Calculated properties

Pt4 Sb4 Ti3 [I-42m, tetragonal] was studied in r2SCAN meta-GGA, where its elastic constant (C11) equals 185 GPa, its elastic constant (C12) equals 111 GPa, its elastic constant (C13) equals 108 GPa, its elastic constant (C33) equals 180 GPa, its elastic constant (C44) equals 59.5 GPa and its elastic constant (C66) equals 66.0 GPa.

Au2 Ir1 La3 Mg3 [P-62m, hexagonal] was studied in r2SCAN meta-GGA, where its elastic constant (C11) equals 87.3 GPa, its elastic constant (C12) equals 48.2 GPa, its elastic constant (C13) equals 59.3 GPa, its elastic constant (C33) equals 88.9 GPa and its elastic constant (C44) equals 25.9 GPa.

erbium nickelate [P2_1/c, monoclinic] was studied in r2SCAN+U, where its elastic constant (C46) equals 0.7 GPa.

Ca2 Ge1 S4 [Ama2, orthorhombic] was studied in r2SCAN meta-GGA, where its elastic constant (C44) equals 21.2 GPa, its elastic constant (C55) equals 16.3 GPa and its elastic constant (C66) equals 16.2 GPa.

Within r2SCAN+U, Cr1 O24 P6 Ta3 [R3, rhombohedral] is found to have an elastic constant (C15) of -1.0 GPa.

C26H22N4O2 [P-1, triclinic] was studied in r2SCAN+rVV10, where its elastic constant (C44) equals 3.5 GPa, its elastic constant (C55) equals 11.4 GPa, its elastic constant (C66) equals 8.5 GPa, its elastic constant (C14) equals -3.2 GPa, its elastic constant (C15) equals 8.7 GPa and its elastic constant (C16) equals -9.4 GPa.

Within r2SCAN meta-GGA, Fe4 Nb1 Sc1 [F-43m, cubic] is found to have an elastic constant (C11) of 231 GPa, an elastic constant (C12) of 88.4 GPa and an elastic constant (C44) of 98.7 GPa.

Cs3NbTe2S2 [Fmm2] was studied in r2SCAN+rVV10, where its elastic constant (C44) equals 1.0 GPa, its elastic constant (C55) equals 8.6 GPa and its elastic constant (C66) equals 11.6 GPa.

CuScF5 [C2/c] was studied in r2SCAN meta-GGA, where its elastic constant (C46) equals -10.4 GPa.

Within r2SCAN+rVV10, La4 S2 Sb1 Se1 [P2/m, monoclinic] is found to have an elastic constant (C46) of 26.5 GPa.

BaCaZnO3 [Cmcm] was studied in r2SCAN meta-GGA (remark: elastically unstable), where its elastic constant (C44) equals -20.0 GPa, its elastic constant (C55) equals 58.8 GPa and its elastic constant (C66) equals 40.6 GPa.

As2 Ba1 Ni1 Rh1 [I-4m2, tetragonal] was studied in r2SCAN meta-GGA, where its elastic constant (C11) equals 123 GPa, its elastic constant (C12) equals 27.0 GPa, its elastic constant (C13) equals 60.2 GPa, its elastic constant (C33) equals 92.9 GPa, its elastic constant (C44) equals 30.3 GPa and its elastic constant (C66) equals 8.6 GPa.